DFT results

Crystal & Space group & Theory & Result \\
\hline
beta-NaFeO2-type lithium indium diselenide & - & r2SCAN+rVV10 & per-atom electron population of the occupied In(5s) states 1.0; DOS-weighted average of E − E$_{VBM}$ over occupied In 5s states -5.48 eV; per-atom electron population of the occupied In(5p) states 1.6; per-atom electron population of the occupied Se(4p) states 4.8; DOS-weighted average of E − E$_{VBM}$ over occupied Se 4p states -1.58 eV \\
LaPt$_{2}$In & R$\bar{3}$m, no. 166 & r²SCAN & per-atom electron population of the occupied La(5d) states 2.0; band center ε_5d − E$_{F}$ of occupied La states -2.91 eV; per-atom electron population of the occupied La(4f) states 0.2; band center ε_4f − E$_{F}$ of occupied La states -2.29 eV; per-atom electron population of the occupied Pt(5d) states 9.0; band center ε_5d − E$_{F}$ of occupied Pt states -3.20 eV \\
LaMgSn & P6$_{3}$/mmc, no. 194 & r²SCAN & per-atom electron population of the occupied La(5d) states 2.4; band center ε_5d − E$_{F}$ of occupied La states -1.70 eV; per-atom electron population of the occupied La(4f) states 0.1; band center ε_4f − E$_{F}$ of occupied La states -1.33 eV; per-atom electron population of the occupied Sn(5s) states 1.5; band center ε_5s − E$_{F}$ of occupied Sn states -7.46 eV \\
TaRh6Be5 & Immm & r²SCAN & per-atom electron population of the occupied Ta(5d) states 3.6; band center ε_5d − E$_{F}$ of occupied Ta states -3.98 eV; per-atom electron population of the occupied Rh(4d) states 8.2; band center ε_4d − E$_{F}$ of occupied Rh states -2.92 eV \\
La$_{2}$RuPd$_{3}$As$_{4}$ & P$\bar{4}$m2, no. 115 & r²SCAN & per-atom electron population of the occupied Pd(4d) states 9.2; band center ε_4d − E$_{F}$ of occupied Pd states -3.86 eV; per-atom electron population of the occupied As(4s) states 1.6; band center ε_4s − E$_{F}$ of occupied As states -11.63 eV; per-atom electron population of the occupied As(4p) states 3.5; band center ε_4p − E$_{F}$ of occupied As states -4.04 eV \\
ordered ScTa$_{0.5}$Nb$_{0.5}$Ge & P$\bar{4}$m2, no. 115 & r²SCAN & per-atom electron population of the occupied Sc(3d) states 1.8; band center ε_3d − E$_{F}$ of occupied Sc states -1.77 eV; per-atom electron population of the occupied Ta(5d) states 4.0; band center ε_5d − E$_{F}$ of occupied Ta states -2.18 eV; per-atom electron population of the occupied Nb(4d) states 4.4; band center ε_4d − E$_{F}$ of occupied Nb states -2.20 eV \\
Sc$_{5}$Ag$_{3}$ & P6$_{3}$/mcm, no. 193 & r²SCAN & per-atom electron population of the occupied Sc(3d) states 1.8; band center ε_3d − E$_{F}$ of occupied Sc states -1.26 eV; per-atom electron population of the occupied Ag(4d) states 9.7; band center ε_4d − E$_{F}$ of occupied Ag states -5.46 eV \\
C$_{20}$H$_{16}$F$_{2}$Ge & Cc, no. 9 & r2SCAN+rVV10 & per-atom electron population of the occupied Ge(4s) states 1.0; DOS-weighted average of E − E$_{VBM}$ over occupied Ge 4s states -8.56 eV; per-atom electron population of the occupied Ge(4p) states 1.9; DOS-weighted average of E − E$_{VBM}$ over occupied Ge 4p states -2.71 eV; per-atom electron population of the occupied C(2p) states 2.9; DOS-weighted average of E − E$_{VBM}$ over occupied C 2p states -3.77 eV \\